Within PET-MAD-S 1.6 (machine-learned potential), AlGaTa2O8 (Cm) (remark: without LO-TO splitting) is found to have a highest zone-center phonon frequency of 936 cm⁻¹.
rhombohedral CdGaSbS (R3m, No. 160) (-0.8% biaxial strain in the (11-20) plane) was studied in GGA-PBEsol, where its energy relative to the unstrained cell equals 1.620 meV/atom and its mean in-plane stress, positive in tension equals -0.869 GPa.
cubic Laves phase LaIr₂ (on the lattice of NdIr2) was studied in HSE, where its density of states within about 0.2 eV of the Fermi level equals 0.278 states/eV per atom.
Within HISS, Sc4Sb2AsTe (Cmmm) is found to have a lowest optical phonon at the zone centre (negative if imaginary) of 76.11 cm⁻¹.
Within PET-OMat-S (machine-learned potential), tetragonal ordered Sr₀.₂₅Ca₀.₇₅S (P4/mmm, No. 123) (-1.5% uniaxial strain along [110]) is found to have a lowest optical phonon at the zone centre (negative if imaginary) of 73.49 cm⁻¹.
tetragonal TiNb₂CN₂ (I4mm, No. 107) was studied in HSE (remark: doubtful: it includes the strain energy of another functional's geometry), where its formation energy equals -1.18 eV per atom.
Within HSE, L12 PdCu3 (Pm-3m) is found to have a density of states within about 0.2 eV of the Fermi level of 0.243 states/eV per atom.
Within MVS, smithsonite (zinc carbonate) is found to have a theoretical band gap of 4.71 eV.
triclinic PtGe₃S₄Se₂Te₂ (P1, No. 1) was studied in HSE06+D3(BJ) (remark: doubtful), where its hole mass (harmonic mean over directions) equals 0.495 m_e.
CdAl4P4Te (R3m) (+1% uniaxial strain along [11-20]) was studied in HSE, where its theoretical smallest direct gap equals 1.575 eV.
tetragonal LaTiPt₂Ga (I-4m2, No. 119) was studied in PBEsol+DMFT, where its largest lasting moment of a d shell in the paramagnet equals 0.226 μB, its largest instantaneous moment of a d shell equals 1.614 μB and its mass enhancement of the quasiparticles equals 1.111.
Co2Zn2Ge (P-3m1) was studied in GGA-PBEsol, where its lowest optical phonon at the zone centre (negative if imaginary) equals 119.1 cm⁻¹, its resistivity from phonons at 300 K (in the basal plane) equals 11.66 μΩ cm, its resistivity from phonons at 300 K (along c) equals 27.31 μΩ cm, its electron-phonon coupling constant λ equals 0.216 and its electrons' mean free path at 300 K equals 8.619 nm.